First-principles data

Q: What does HSE06-D3(BJ)//r2SCAN+rVV10 give for the reaction SiH2Cl2(g) → SiH2Cl* + Cl* (dissociative adsorption) at the two atoms of one dimer (bare Si and bare Si) on Si(001) 2×1 surface, H-terminated away from the reaction site, with one Sn atom immediately beneath the site (2.36 nm² surface cell) (remark: not checked against measurements)?
A: The E_ads of the unreacted molecule (negative = bound) is -0.55 eV and the E(product) − E(separated reactants) is -2.53 eV.

Q: What does PBEsol ΔSCF on r2SCAN+rVV10 geometries give for a surface Rh atom (bonded to H and 9 Rh; level with the adsorbate-free surface's top heavy atom; one of 2 alike) beside reacted B2H6 (split into B2H5 (on Rh) and H (on Rh)) on bare Rh(111) (coverage 1.01 per nm²) (remark: its lab check passed, but had no case like this; other products may be lower)?
A: The Rh 3d5/2 XPS peak position on a Fermi-referenced binding-energy scale calibrated with one measured line is 306.79 eV and the rhodium 3d5/2 core-electron binding energy shift (ΔCEBE) from the same level in the substrate is -0.43 eV.

Task: estimate the scalar-relativistic Hartree-Fock result for an isolated system of one neutral argon atom and one neutral krypton atom (ΔE = E_pair − ΣE_atom, lowest electronic state identified) (remark: the same calculation in r2SCAN missed its lab check on noble gases' repulsion below 80 eV).
Answer: pair potential V(r) at r = 3 Å 0.292 eV, pair potential V(r) at r = 3.25 Å 0.126 eV and pair potential V(r) at r = 3.5 Å 0.054 eV

Q: What does optB88-vdW on rev-vdW-DF2 geometries give for an ordered monolayer of the phosphonic acid C10H6F17O3P (R-PO(OH)2 → RPO3H* + ½ H2, R = 1H,1H,2H,2H-perfluorodecyl) on bare Ag(111) (2.32 molecules per nm², 1 per cell) (remark: not checked against measurements; noisy by about 0.05 eV)?
A: The bare-surface work function Φ_0 is 4.80 eV.

Q: What does ωB97M-V//r2SCAN+rVV10 give for bis(ethylcyclopentadienyl)ruthenium adsorbed on a full inhibitor layer of bis(dimethylamino)dimethylsilane (bound by SiMe2(NMe2)2 + H* → SiC4H12N* + C2H7N; 2.1 per nm²) on OH-terminated amorphous SiO2 (4.1 OH nm⁻²) (1.45 nm² supercell) (remark: not checked against measurements; one patch of a glass that a learned potential made; the slab has a lower form)?
A: The molecular adsorption energy, E(surface + molecule) − E(surface) − E(molecule) is -0.91 eV.

Q: What does ωB97M-V//ωB97X-D3(BJ) give for gaseous CoClBr2 (name: dibromochlorocobalt) (remark: not a one-electron transition, so may not be a spectrum's first strong band)?
A: The E(anion, optimized) − E(anion, neutral geometry) is -0.35 eV.

Task: estimate the ωB97X-D3(BJ) result for gaseous Mg(OAc)2 (name: bis(acetato)magnesium).
Answer: zero-point vibrational energy 2.830 eV

Q: What does r2SCAN give for polar orthorhombic (Pca21) HfO2 with Sr on 3.12% of the cation sites and compensating vacancies on 1.56% of the O sites ((111) film, -3% biaxial strain, Hf31SrO63 SQS cell, single domain, axis 1 = long axis, axis 3 ∥ P (fluorite reference)) (remark: not checked against measurements)?
A: The stress-form piezoelectric constant (e33) is -1.96 C m⁻², the stress-form piezoelectric constant (e31) is -1.29 C m⁻², the stress-form piezoelectric constant (e32) is -1.84 C m⁻², the stress-form piezoelectric constant (e15) is -0.16 C m⁻² and the stress-form piezoelectric constant (e24) is 0.66 C m⁻².

Q: What does r2SCAN+rVV10 give for a pseudomorphic Cu overlayer on Mo(100) (θ = 3 ML) (remark: the slab's magnetism may be an artefact)?
A: The Φ is 4.66 eV, the shortest bond from the contact layer to a substrate Mo atom is 2.65 Å, the first-layer Bader charge per atom is -0.23 e, the surface-layer spin moment per atom, magnitude, from Hirshfeld analysis is 0.00 Bohr magnetons and the d-band center of the top layer relative to the Fermi level is -2.05 eV.

Q: What does r2SCAN give for the Mg_Al-V_O associate in α-Al2O3 (net charge -1 e) (remark: the vacancy's electrons may be shared out unevenly)?
A: The O Bader charge (one atom, 3.4 Å from the defect center) is -1.70 e.

Q: What does r2SCAN + harmonic transition-state theory give for a regular O site near the interface of a-Al2O3 deposited on bixbyite In2O3(001) (1.9 Å into the amorphous Al2O3 from interface 2, total charge +1, reaction: O-H → H on another O, sought towards the channel's middle) (remark: one path at one site in one model; only H's modes are counted; no tunnelling; not checked against measurements)?
A: The hydrogen-to-deuterium isotope effect on the forward reaction rate at 125 °C is 3.5, the hydrogen-to-deuterium isotope effect on the forward reaction rate at 400 °C is 2.3, the KIE (k_H/k_D) of the reverse reaction at 125 °C is 3.6 and the KIE (k_H/k_D) of the reverse reaction at 400 °C is 2.3.

Q: What does ωB97X-D3(BJ) give for gaseous SiI(NMe2)2 (name: bis(dimethylamido)iodosilicon)?
A: The Si–I distance is 2.486 Å, the shortest Si–N bond length (central atom to ligand) is 1.714 Å, the longest Si(center)–N(ligand) distance is 1.719 Å, the min ∠I-Si-N is 108 deg, the widest angle at silicon between Si–I and Si–N bonds is 111 deg and the θ(N–Si–N) is 108 deg.

Q: What does PBEsol on HSE06 geometries give for interstitial Zr in diamond cubic Si (Fd-3m) (charge +2, spin 1, about C3v symmetry, nucleus: Si with 4 Si at 2.35 to 2.53 Å and 1 Zr at 2.79 Å, 2.79 Å from the atom with the most spin, mean of 3 alike)?
A: The integrated spin magnetization in the atom's Voronoi volume is 0.069 electrons.

Task: estimate the CCSD(T)//PBE0-D3(BJ) result for the gas-phase reaction IrCl3 + NH3 → IrCl2(NH2) + HCl (remark: not checked against measurements; the program warned about an electronic state).
Answer: molar enthalpy of reaction, Δ_rH_m, at 298 K -38.9 kJ mol⁻¹

Q: What does ωB97X-D3(BJ) give for gaseous ZrHCl (name: chlorohydridozirconium)?
A: The harmonic frequency 1 of 3 (lowest to highest) is 326 cm-1, the harmonic frequency 2 of 3 (lowest to highest) is 407 cm-1 and the harmonic frequency 3 of 3 (lowest to highest) is 1636 cm-1.

Task: estimate the PBEsol on r2SCAN+rVV10 geometries result for the anatase polymorph of TiO2 with substitution of 1 Ti by Sr and 2 O by F in every 8 formula units (lowest-energy config. found, stress = 0, SG P-42m, ideal anatase axes, a ≤ b) (remark: not checked against measurements).
Answer: mean Born dynamical charge of oxygen in the a direction -2.95 e, average Z*_bb(O) -2.95 e, site-averaged BEC of O along c -2.84 e, mean Born dynamical charge of fluorine in the a direction -2.15 e, average Z*_bb(F) -2.15 e and site-averaged BEC of F along c -0.91 e

Task: estimate the scalar-relativistic r2SCAN result for an isolated pair of neutral B and Ti atoms (lowest electronic state found, positive if the Ti end is positive).
Answer: dipole moment function μ(R) at R = 0.1 Å 1.80 D, dipole moment function μ(R) at R = 0.125 Å 1.58 D, dipole moment function μ(R) at R = 0.15 Å 1.37 D, dipole moment function μ(R) at R = 0.2 Å 1.06 D, dipole moment function μ(R) at R = 0.25 Å 2.69 D and dipole moment function μ(R) at R = 0.3 Å 2.38 D

Task: estimate the binary-encounter-Bethe (BEB) theory on Hartree-Fock orbitals with an ωB97M-V threshold result for gaseous MoF2Cl3 (name: trichlorodifluoromolybdenum) (remark: not checked against measurements; its ionization threshold is unsure; Hartree-Fock's electronic state may differ from DFT's).
Answer: Maxwellian-averaged ionization rate coefficient at an electron temperature of 2 eV 2e-16 m³/s, Maxwellian-averaged ionization rate coefficient at an electron temperature of 3 eV 1.9e-15 m³/s, Maxwellian-averaged ionization rate coefficient at an electron temperature of 5 eV 1.4e-14 m³/s and Maxwellian-averaged ionization rate coefficient at an electron temperature of 10 eV 8.5e-14 m³/s

Q: What does ωB97M-V/SMD//B3LYP-D4 give for TS3 (Si(CH3)2(NH2)-NHSiH3 + H3PO4, Si–N cleavage path, SiCN cluster model, aq.) (3 further explicit waters, etchant at 1 mol/L, associative path; at this point: Si-N breaks)?
A: The bond order (Wiberg) of the Si–N linkage to the departing fragment is 0.08, the intrinsic atomic orbital (IAO) charge on the Si center is 1.66 e and the IAO charge q(N) of the leaving atom is -1.01 e.

Q: What does HSE06 give for the Zn_Ga defect in β-Ga2O3 (C2/m, no. 12) (Wyckoff position 4i, 4-fold coordinated by O, average bond length 1.85 Å) (remark: a lower state may be missing; the host's gap may be too narrow; not checked against measurements)?
A: The ε(+/0) − E_v is 0.73 eV, the E_c − ε(+/0) is 3.50 eV, the ε(0/-) − E_v is 0.98 eV and the E_c − ε(0/-) is 3.24 eV.
In experiments on Ga2O3 (β, C2/m), the defect level above the valence band is 0.79 eV (film, for Zn, deep acceptor, Zn on Ga site, Mg-Zn co-doped, optical absorption).

Task: estimate the r2SCAN+rVV10 result for the etch step *Zn + *OH + HF(g) → *Zn-F + H2O(g) (HF turning OH into H2O, with its F going to Zn; once the site has reacted with 1 HF) on adsorbate-free amorphous InGaZnO4 (1.16 nm² surface cell) (remark: one patch of a glass that a learned potential made; other bonds change too).
Answer: change in zero-point energy from the separated reactants to the separated products 0.01 eV

Task: estimate the LDA result for rutile TiO2 with 1 In for Ti and 1 P for Ti in 8 formula units (lowest arrangement found, stress-free, space group Cm, the ideal rutile cell's axes a ≤ b, single domain at 0 K and fixed strain) (remark: the same calculation in r2SCAN+rVV10 missed its lab check; the cell is polar, so this may be a frozen ferroelectric's response; undoped rutile TiO2 comes out much too soft).
Answer: large-signal ε_r (E ∥ b, ±1 MV/cm) 104, b-axis induced polarization at E = 1 MV/cm (stiffer bias polarity) 8.07 μC cm⁻², stored energy density at 1 MV/cm along the b axis for the stiffer field polarity 3.85 J/cm³, induced polarization along b at 1 MV/cm for the field polarity with the larger response 10.12 μC cm⁻² and energy storage density at 1 MV/cm along b, in the softer direction 5.05 J/cm³

Q: What does rev-vdW-DF2 give for the surface reaction CH3CH2CH2CH_ads → CH3CH2CH2C_ads + H_ads on single-crystal W(110)?
A: The C-H bond length in the transition state (breaking bond) is 1.43 Å, the magnitude of the TS imaginary frequency with the slab atoms held fixed is 684 cm-1, the net Bader charge on the adsorbate in the activated complex is -0.94 e and the ΔZPE‡ (forward) is -0.06 eV.

Task: estimate the HSE06 result for O vacancy with added N near the amorphous Al2O3/amorphous InGaZnO4 interface (d_int = 1.4 Å (in a-Al2O3, from interface #2)) (remark: one site in one model; shallow levels aren't counted; includes a wider rearrangement of the stack; a charge that is stable in HSE06 wasn't tried in r2SCAN).
Answer: stable charge state at the VBM of amorphous InGaZnO4 3 e and equilibrium defect charge in the n-type limit, E_F = E_C of amorphous InGaZnO4 -1 e

Task: estimate the r2SCAN+rVV10 result for bis(ethylcyclopentadienyl)ruthenium adsorbed on a full inhibitor layer of trimethoxy(propyl)silane (bound by Si(nPr)(OMe)3 + H* → SiC5H13O2* + CH4O; 1.6 per nm²) on OH-terminated amorphous Ta2O5 (4.7 OH nm⁻²) (1.27 nm² supercell) (remark: one patch of a glass that a learned potential made; the slab has a lower form).
Answer: shortest adsorbate–surface C–H distance (C of the adsorbate, H of the surface) 2.45 Å, Ru height of the precursor above the pristine layer's top heavy atom -0.3 Å and total Bader charge of the adsorbed molecule 0.02 e

Q: What does r2SCAN ΔSCF on r2SCAN+rVV10 geometries give for a C atom (bonded to 3 H and N; one of 4 alike) of intact adsorbed SiH2(NMe2)2 on NiAl(110) (clean surface) (θ = 1.08 nm⁻²) (remark: not checked against measurements)?
A: The initial-state part of the C 1s shift (relative to C bonded to 3 H and N in gaseous SiH2(NMe2)2, after adding the adsorbate-free surface's work function) is 1.48 eV.

Q: What does ωB97M(2)//PBE0-D3(BJ) give for the gas-phase reaction SiCl(CH3)3 → C2H6 + SiClCH3 (remark: not checked against measurements)?
A: The 298 K enthalpy of reaction is 247.8 kJ mol⁻¹.

Q: What does CCSD(T)//ωB97X-D3(BJ) give for the reaction GaH(OH)2(g) + e⁻ → GaH(OH)⁺(g) + OH(g) + 2e⁻ (remark: not checked against measurements)?
A: The 0 K thermochemical threshold energy is 11.84 eV.

Q: What does LC-ωPBE-D3(BJ)/SMD//B3LYP-D4 give for the reaction in water with H2O and Ta(O)(OH)2(NHTa(O)(OH)2) as reactants and Ta(O)(OH)2(NH2) and Ta(O)(OH)3 as products (1 mol dm⁻³ in pure water, undissociated forms, no explicit solvent) (remark: checked against only a few measurements)?
A: The reaction free energy at 25 °C is -46.1 kJ mol⁻¹.

Q: What does r2SCAN give for an O atom (bonded to 1 Ga and 2 Zn; 1.86 Å from the defect) at an O vacancy holding two H (charge +2; as one H on metal and a hydroxyl; the missing O was bonded to 2 Ga and 1 Zn; nearest metals Ga at 1.7 Å, Zn at 1.9 Å, Ga at 2.5 Å, Ga at 3.1 Å and In at 3.5 Å) in amorphous multicomponent oxide with In, Ga and Zn cations in a mole ratio of 1:3:2 (remark: not checked against measurements; a learned potential made the glass; without the cell's charged background, about 0.2 eV higher per unit of positive charge; with the core hole its sign may differ)?
A: The initial-state O 1s binding energy relative to the average for oxygen in the defect-free film is -0.10 eV and the initial-state contribution to the O 1s binding energy shift, referenced to the same atom with no defect present is 0.32 eV.

Task: estimate the rev-vdW-DF2 result for the fragmentation of adsorbed Ta(CH3)2Cl2 into Ta(CH3)Cl2 and CH3 adspecies on Al-terminated Al3Ta(110).
Answer: Ta-C bond length in the transition state (breaking bond) 3.27 Å, magnitude of the TS imaginary frequency with the slab atoms held fixed 60 cm-1, net Bader charge on the adsorbate in the activated complex -1.96 e and ΔZPE‡ (forward) -0.01 eV

Task: estimate the r2SCAN (VASP) result for germanium replacing arsenic at the intrinsic stacking fault on the (111) plane in AsGa (F-43m, no. 216) (q = -1, with respect to the same defect in the bulk on the polar fault's low-energy side) (remark: not checked against measurements; uncertain by about 0.005 eV from the potential step across the fault).
Answer: segregation energy E_seg (negative if favourable) in locally hexagonal stacking, 0.4 Å from the fault centre on the anion-face side 0.020 eV, E_site at d = 2.9 Å from the fault center (cation-face side, hexagonal layer) 0.013 eV, site energy E_site in cubic (ABC) stacking at a distance of 3.7 Å from the central plane of the fault in the anion-face direction 0.008 eV and site energy E_site in cubic (ABC) stacking at a distance of 10.2 Å from the central plane of the fault in the anion-face direction 0.000 eV